{"formula": "CdLa2Se4", "sg": "#122", "xc": "G0W0@r²SCAN", "minimum direct band gap Eg (G0W0 on r2SCAN) [eV]": 2.13, "minimum direct gap minus fundamental gap from G0W0 on top of r2SCAN [eV]": 0.00}